DFT results

* CuCl2(001), reaction Cu* + N2H4(g) → Cu(N2H4)* at a top Cu atom (originally bonded to 4 Cl), 1.67 nm² cell: HSE06-D3(BJ)//r2SCAN+rVV10 (remark: not checked against measurements; a lower magnetic state may exist; a state may be metastable; its electronic state is in doubt) reaction energy of the ligand's uptake -0.29 eV
* silicon carbide (SiC) (F-43m), Ti substituting for Si at an intrinsic stacking fault (ISF) on (111), in the q = 0 charge state: PBEsol on rescaled r2SCAN geometries (VASP) (remark: not checked against measurements) ΔE_seg (site adjacent to the fault plane, nearest position, negative = segregation favored) -0.062 eV, segregation energy at the lowest-energy site near the fault (negative = bound) -0.071 eV
* Al7 B1 N8 (Cm), As(Al), ordered alloy, 4-fold N-coordinated 4b site, mean host bond length 1.90 Å, pure-element chemical potentials: r2SCAN with HSE06 band edges (remark: not checked against measurements) formation energy with the Fermi level at midgap 4.69 eV, ground-state defect charge for EF − EV = Eg/2 2 e
* otherwise clean Si(001)-2×1 with one Ge atom in the nearest top site of the same kind that isn't bonded to the site, reaction SiH2Cl* → SiHCl* + H* (decomposition of an adsorbed fragment; the group's H moves to a surface Si atom that is three or more bonds from its site, and its Si atom bonds to a surface Ge atom that is two bonds from its site) at the two atoms of one dimer (Si-SiH2Cl and Si-Cl), 2.36 nm² surface cell: r2SCAN+rVV10 (remark: this method missed its lab check on barriers; a bare dimer is flat rather than buckled in some state; a spin crossing wasn't calculated; a structure isn't fully relaxed) E_act 0.86 eV, activation energy of the reverse reaction 1.37 eV
* alpha-quartz SiO2 (P3221), Er on Si's site: r2SCAN (remark: this charge state isn't settled) Bader charge on Er for defect charge state q = +2 2.28 e, Bader charge on Er for defect charge state q = -1 2.19 e
* rutile-type TiO2 with 1 La and 1 Sb substituted on the Ti sublattice per 8-formula-unit cell, lowest-energy configuration found, relaxed to zero stress, space group C2, ideal rutile axes with a ≤ b, single domain at 0 K and constant strain: LDA (remark: the same calculation in r2SCAN+rVV10 missed its lab check; the rutile cell is partly reconstructed; functionals give different forms of the rutile cell; the cell is polar, so this may be a frozen ferroelectric's response; undoped rutile TiO2 comes out much too soft) effective dielectric constant along the c axis over a ±1 MV/cm field range 70.6, P_ind along c (E = 1 MV/cm) 6.16 μC/cm², Wst (1 MV/cm, E ∥ c) 3.05 J/cm³
* monoclinic gallium(III) oxide, Fe(Ga), charge +1, spin 2, on the Ga site with 6 O at a mean 2.00 Å, about C1 symmetry, nucleus: Ga with 6 O at 1.92 to 2.15 Å, 3.11 Å from the atom with the most spin: DD-PBE0 on HSE06 geometries (remark: the ground state is unsure; the isotropic part lacks core polarization) isotropic hf interaction constant a of ⁶⁹Ga 5.99 MHz, Ga-69 dipolar hyperfine constant A_dip (A∥ = A_iso + 2A_dip) 0.82 MHz
* wet-etch step in which HF in water breaks the In-N bond of the InN cluster model In(OH)2(H2O)-NHIn(OH)2(H2O), plus 3 explicit H2O, etchant conc. 1 M, route beginning with attachment of the incoming group to the metal: LC-ωPBE-D3(BJ)/SMD//B3LYP-D4 (remark: this method missed its lab check; the change with temperature is unreliable; the metal has fewer neighbors than in many solids, so may react far more easily than its film; the metal may hold too few waters; ωB97M-V's barriers on metals are below measured ones; forms with a further bridge, which can be much lower, were left out) log10 of the per-bond transition state theory rate in s⁻¹ at 80 °C in 1 M etchant 0.9
* gaseous W(CO)3(PF3), name: tricarbonyl(trifluorophosphine)tungsten: ωB97M-V//ωB97X-D3(BJ) (remark: not checked against measurements) AEA 2.05 eV
* rhodium metal (Rh) (Fm-3m), free-standing (100) slab, 0.76 nm thick,, 4 atomic planes, ordered array of 6.9 Cl adatoms per nm² on the upper surface, at 300 K, current flow in the [001] direction: RPBE on rescaled r2SCAN geometries (remark: not checked against measurements) ballistic conductance normalised to width 14.8 G₀/nm, ballistic conductance per unit cross-sectional area 1.49 ×10¹⁵ S/m², ballistic G/A as a fraction of the bulk value 0.639, conductivity normalised by its bulk value at the same constant τ 0.368
* copper interstitial in amorphous GeSe2, defect charge +1, ensemble average over cells: r2SCAN (remark: a learned potential made the glass; the guest binds to a flaw of the glass in some cells) Bader charge of Cu at the start of migration 0.38 e, total magnetization at the starting point of the migration path 0 μ_B, nearest-neighbor distance of Cu in the initial state of migration 2.34 Å, strain energy of the glass in the initial state of migration 0.25 eV
* bare (111) face of copper, reaction HfCp(NMe2)3 → C11H22HfN3* + H* (by C-H scission; HfCp(NMe2)3 = (cyclopentadienyl)tris(dimethylamido)hafnium) at a full inhibitor layer of methanethiol (bound by MeSH → CH3S* + ½ H2; 6.1 per nm²), 1.48 nm² supercell: r2SCAN+rVV10 (remark: the inhibitors move aside, over an unknown barrier) reacting C-H distance at the transition state 1.86 Å, reacting H-Cu distance at the transition state 1.98 Å, reacting C-Cu distance at the transition state 3.59 Å